{"compound": "orthorhombic URh2Si2", "space_group": "No. 69", "system": "+2.25% biaxial strain parallel to (110), zero out-of-plane strain", "method": "PBEsol+SOC", "electronic density of states near the Fermi level (within about 0.4 eV) [states/eV per atom]": 1.362, "largest local spin magnetic moment μ_spin [Bohr magnetons]": 1.456, "maximum absolute local orbital moment [Bohr magnetons]": 2.292, "measured": "unstrained URh2Si2 (ThCr2Si2 type, I4/mmm): ordered moment 1.95 μB (for U)"}
{"compound": "Sc2CdGeO5", "space_group": "P3m1", "method": "revTPSS", "remark": "doubtful: it includes the strain energy of another functional's geometry", "ΔE_f [eV per atom]": -2.24}
{"compound": "orthorhombic Pb3SnSe4", "space_group": "No. 65", "method": "MACE-MPA-0 (machine-learned potential)", "mean atomic volume [Å3/atom]": 29.6}
{"compound": "hexagonal Ti2Te", "space_group": "No. 194", "method": "mBEEF", "mean atomic volume [Å3/atom]": 19.6}
{"compound": "rhombohedral Ni3Se4", "space_group": "No. 166", "method": "PET-OMat-S (machine-learned potential)", "remark": "doubtful: it includes the strain energy of another functional's geometry", "ΔE_f [eV per atom]": -0.23}
{"compound": "rhombohedral Sc2InS", "space_group": "No. 166", "system": "under uniaxial strain of +3% in the [1-100] direction", "method": "r2SCAN meta-GGA", "mean atomic volume [Å3/atom]": 21.2}
{"compound": "monoclinic B2ClBr5", "space_group": "No. 6", "system": "pressure: 4 GPa", "method": "HSE06+D3", "calculated min. direct gap [eV]": 4.740}
{"compound": "VHfSe3Te", "space_group": "Pm", "method": "r2SCAN+D3(BJ)", "remark": "doubtful", "spin polarization ratio near the Fermi energy [%]": 63.05}